B2 potassium bromide was studied in DFT (r2SCAN), where its B0 equals 19 GPa. Experimentally, KBr (Pm-3m) has a bulk modulus of 17 GPa (CsCl structure, high-pressure phase, equation-of-state fit extrapolated to zero pressure, high-pressure X-ray diffraction).
Within HSEsol, a sheet of MoWS4 (+4.5% uniaxial strain in its plane, at right angles to a shortest lattice vector, other dimensions held) is found to have an electron affinity (EA) of 4.4 eV.